First-principles data

At the r²SCAN + a Boltzmann size-effect model level, Li2AuGa (F-43m) ((001) surface orientation, [110] transport direction, no grain boundaries, purely diffuse surface scattering) (remark: not checked against measurements; its bulk resistivity comes from a calculation that missed its lab check) shows a thin-film resistivity at 295 K (5 nm thick) of 17.8 μΩ cm, a thin-film resistivity at 295 K (10 nm thick) of 13.3 μΩ cm and a thin-film resistivity at 295 K (20 nm thick) of 10.8 μΩ cm.
At the PBEsol + a Boltzmann size-effect model level, hexagonal WC (single-crystalline, specularity parameter p = 0, average over crystal orientations) (remark: not checked against measurements; its bulk resistivity comes from a calculation that missed its lab check) shows a thin-film resistivity at 295 K (5 nm thick) of 33.5 μΩ cm, a thin-film resistivity at 295 K (10 nm thick) of 23.0 μΩ cm, a thin-film resistivity at 295 K (20 nm thick) of 17.1 μΩ cm and a thin-film resistivity at 295 K (50 nm thick) of 13.2 μΩ cm.